Calculated properties

| formula | case | theory | remark | core-level Hf 4f7/2 binding energy (from the vacuum level of the adsorbate-free surface, calibrated to one measured line) [eV] |
|---|---|---|---|---|
| hydroxylated monoclinic HfO2(-111), with 2.3 terminal OH and 2.3 bridging OH per nm² | surface Hf atom (bonded to 6 O, and to N of the adsorbate; 1.8 Å below the adsorbate-free surface's top heavy atom) beside the adsorbed product of the step O-H* + O-Sn(NMe2)3* → (O)2Sn(NMe2)2* + HNMe2 (earlier: Sn(NMe2)4 binds at O-H and loses NMe2 as HNMe2), coverage 0.76 per nm² | r2SCAN ΔSCF on r2SCAN+rVV10 geometries | its lab check passed, but had no case like this; its calibration, in a metal, may not carry over; the product may have lower forms; less sure for a transition metal in a compound | 21.39 |